Computed values

r2SCAN run on Cu2AgZn [P4/mmm, tetragonal] finished: crystallographic density D_x = 9.295 g/cc, mean nearest-neighbor separation = 2.551 Å, lattice constant a = 2.949 Å, c = 6.168 Å, mean Cu-site bond distance (CN = 13) = 2.719 Å
HSE06+BSE run on YNbO4 [I4_1/amd, tetragonal], lattice parameters set to YVO4 values finished: binding energy of the lowest Q = 0 exciton = 0.804 eV, excitation energy of the lowest-lying bright excitonic state = 5.218 eV, refractive index at 589 nm including excitonic effects = 2.026
r2SCAN run on Au3VS2Te2 [Cmm2, orthorhombic] finished: lowest ω_opt(Γ) (< 0 if imaginary) = 29.72 cm^-1, Tr(κ_L)/3 at room temperature = 1.036 W/m·K, mean phonon thermal conductivity κ_ph at room temperature, excluding phonon-isotope scattering = 1.038 W/m·K
HSE12s run on Nb2W3Co4 [P-3m1, trigonal] finished: total magnetic moment per atom = 0.94 μB/atom
PET-OMAD-S (machine-learned potential) run on ZrS2 [C2/m] finished: cell volume per atom = 22.1 A^3/atom
HSE06+D3(BJ) run on HfVI6 [C2/m, monoclinic], under biaxial strain of +1.5% in the (0001) plane finished: total magnetic moment per atom = 0.00 μB/atom
MS-B86bl run on InAl2P3 [I-4m2, tetragonal] finished: cell volume per atom = 22.5 A^3/atom
AM05 run on SrAuIn [P-1, triclinic] finished: near-Fermi-level density of states (DOS, window half-width ≈ 0.4 eV) = 0.533 states/eV per atom
HSE06 run on MnPt5 [Cmmm, orthorhombic] finished: near-Fermi-level density of states (DOS, window half-width ≈ 0.2 eV) = 0.453 states/eV per atom, spin polarisation in the vicinity of the Fermi level = 10.85 %, largest local spin magnetic moment μ_spin = 4.353 Bohr magnetons
PET-MAD-S 1.6 (machine-learned potential) run on InGa3NSb3 [P3m1] finished: lowest ω_opt(Γ) (< 0 if imaginary) = -92.10 cm^-1
PBEsol run on ordered Sc0.5In0.5N [Pmmn, orthorhombic] finished: lowest ω_opt(Γ) (< 0 if imaginary) = 113.1 cm^-1, average high-frequency dielectric constant = 9.271, Tr(κ_L)/3 at room temperature = 11.39 W/m·K, mean phonon thermal conductivity κ_ph at room temperature, excluding phonon-isotope scattering = 11.40 W/m·K, long-wavelength refractive index n_∞ averaged over polarisation directions = 3.045
HSE06 run on YSc2InN4 [Cmmm], +1% biaxial strain in the (001) plane, other dimensions held finished: calculated direct gap E_g,dir = 1.872 eV, strain energy = 3.350 meV/atom, mean in-plane stress (negative in compression) = 4.563 GPa